| crystal | system | theory | remark | surface segregation energy from the 6th atomic layer, negative if favorable [eV] | E_seg(6→2), negative = favourable [eV] | subsurface segregation energy from layer 6 to layer 3, negative if favored [eV] | E_seg(6→4), negative = favourable [eV] |
|---|---|---|---|---|---|---|---|
| clean InP(110) | neutral C atom on P's site, 1.47 nm² cell | r2SCAN+rVV10 | this method missed its lab check | -0.16 | -0.11 | 0.09 | -0.04 |
| adsorbate-free GaAs(110) at an in-plane lattice strain of −3.0% | neutral In atom on Ga's site, 1.27 nm² cell | ωB97M-V//r2SCAN+rVV10 | r2SCAN+rVV10 missed its lab check | -0.23 | -0.16 | -0.01 | -0.01 |